Computed values

YCo4Si (yttrium cobalt silicide) (P-6m2) by r²SCAN -> volume 13.8 Å³/atom
intermetallic Ti2MoCr (C2/m) by r²SCAN -> volume 15.6 Å³/atom
Ni2Pd11Sn3 (P4/mmm) by r²SCAN -> volume 15.3 Å³/atom
AgNbF6 (silver niobium fluoride) (Fm-3m) by r²SCAN -> volume 20.5 Å³/atom